Calculated properties

DFT (PBE) predicts that TmMg3 (Pm-3m, no. 221) has a formation enthalpy of -0.03 eV atom⁻¹. r2SCAN meta-GGA gives V2Re3B3 (I4cm, no. 108) a formation enthalpy of -0.46 eV atom⁻¹. HSE06 hybrid DFT gives Li2MnO2 (Immm) a formation enthalpy of -1.82 eV atom⁻¹. r2SCAN+rVV10 gives RbTcF5 (P4/mmm, no. 123) a formation enthalpy of -2.69 eV atom⁻¹.